Computed values

Crystal  Case  Method  Remark  Mean magnitude of the ²H quadrupolar coupling constant C_Q over 8 sites [MHz]  Lower end of the range of ²H C_Q magnitudes at 8 sites [MHz]  Magnitude of the ²H NQCC C_Q, highest of 8 sites [MHz]  Site-to-site variation in the absolute ²H quadrupole coupling constant C_Q (1σ, 8 sites) [MHz]
InGaZnO₄ (amorphous, low density, 4.75 g/cm³)  H on metal at an O vacancy holding two H (charge +2)  LAK on r2SCAN geometries  such values missed their lab check, which had only other elements; a learned potential made the glass; some sites include a lasting rearrangement of the glass  0.067  0.040  0.086  0.017